DFT results

* AgRu5MoW [Amm2]: HSE06 calculated band gap 0.00 eV
* AuAg [Pmma]: r²SCAN volume 17.4 Å³ per atom
* Co6IrTi [P4/mmm], Pt incorporated on the Ir sublattice, substituted fraction x = 1/4: PBEsol density of states within about 0.4 eV of the Fermi level 1.422 states/eV per atom, spin polarisation near the Fermi level -12.45 %, net spin moment of the cell 22.36 μB, largest spin moment on one atom 1.092 μB
* Al3IrHf2(10-10) [P63/mmc], film 13.5 angstroms in thickness: r²SCAN mean distance to the nearest neighbour 2.715 Å, distance between the film's outermost nuclei 12.30 Å, shortest distance between two atoms 2.529 Å
* Pd2Au2Al [I4/mmm], In substituting for Al, 1 in 5: HSE06 density of states within about 0.4 eV of the Fermi level 0.251 states/eV per atom
* GaInLa2 [P4/mmm], Zn incorporated on the Ga sublattice, substituted fraction x = 1/8: optPBE-vdW density of states within about 0.4 eV of the Fermi level 0.782 states/eV per atom
* AgInP2Se6 [P-31c], sheet, 2 layers: rVV10 hole mass (harmonic mean over directions) 0.607 m_e
* Pd8Ir [I4/mmm]: SevenNet-0 (machine-learned potential) elastic constant C44 76.37 GPa, Poisson's ratio (Hill average) 0.374, longitudinal speed of sound in a polycrystal 4.323 km/s, transverse speed of sound in a polycrystal 1.942 km/s, elastic Debye temperature 262.2 K
* TiW5AlCu [Pmm2]: r²SCAN density 14.51 g/cm³, mean distance to the nearest neighbour 2.531 Å, mean distance from Al to its 12 nearest neighbours 2.763 Å, mean distance from Cu to its 12 nearest neighbours 2.768 Å
* InSiTe3, neutral Te vacancy in a sheet, 30-atom host supercell: PBEsol (remark: doubtful) ionization potential 5.13 eV
* Pt3Ti3Ge2Si(100) [Imm2], film 8.3 angstroms in thickness: WC electron affinity 3.92 eV
* IrRu2Sc3(10-10) [P-3m1], film 11.7 angstroms in thickness: MS-PBEl density of states within about 0.2 eV of the Fermi level 0.562 states/eV per atom
* Zn2Rh2NbHf7 [Cm], near configuration: GAM density of states within about 0.4 eV of the Fermi level 0.671 states/eV per atom
* Al6Ga2Co [P-62m]: HSE03 calculated band gap 0.00 eV
* BaSr2Pd [Cmcm], Na substituting for Sr, 1 in 12: MS1 density of states within about 0.4 eV of the Fermi level 0.671 states/eV per atom
* SnCo2Zr2(100) [P4/mbm], film 3.5 angstroms in thickness: r²SCAN work function 3.41 eV